DFT (LDA) run on Ba2TeSe2 (space group I4/mmm) finished: theoretical lowest direct band-gap energy E_dir = 1.441 eV
r²SCAN+rVV10 run on TaVCSe2 (space group P3m1) finished: heat of formation = -0.8 eV/atom
DFT (LDA) run on HgAg2SiS2Se2 (space group Fmm2) finished: heat of formation = -0.3 eV/atom
OFR2 run on Ti2GeN (space group P63/mmc), sheared by +4.5% between the [0001] and [1-100] axes finished: density of electronic states g(E) within roughly 0.2 eV on either side of the Fermi level = 0.524 states/eV per atom, E_strained − E_unstrained = 10.13 meV atom⁻¹, stress in shear = 5.723 GPa
WC run on Ge2Te5 (space group C2/m) (remark: doubtful: it relaxed to a cell whose proportions differ from the given one's by over 8%) finished: V/N = 30 A^3/atom
DFT-PBEsol run on CdLi2SiS2Te2 (space group C2) finished: S-wave velocity of the polycrystalline material = 1.890 km s⁻¹, Debye temperature (elastic) = 217.4 K
DFT-PBEsol run on Sn2AuAgCe2 (space group P3m1) finished: spin polarization near the Fermi level = 92.46 %, largest atomic spin magnetic moment = 0.875 μ_B
SCAN run on AlSiO3 (space group P-31m), uniaxial strain ε = +2% along [1-100] (remark: doubtful) finished: electron effective mass = 1.20 m_e
DFT-PBEsol run on Bi3Ag4Mg4Sb (space group I4mm) finished: incompressibility = 56 GPa
DFT-PBEsol run on MoNiAg2Al6 (space group Amm2), at 9 GPa finished: density of electronic states g(E) within roughly 0.2 eV on either side of the Fermi level = 0.315 states/eV per atom
DFT-r2SCAN run on CuAg2PS4 (space group C2) finished: V/N = 20 A^3/atom
DFT (LDA) run on CdCu2GeS2Te2 (space group Fmm2) (remark: doubtful: the gap is so narrow that the bands may be crossed or inverted) finished: theoretical energy gap = 0.0 eV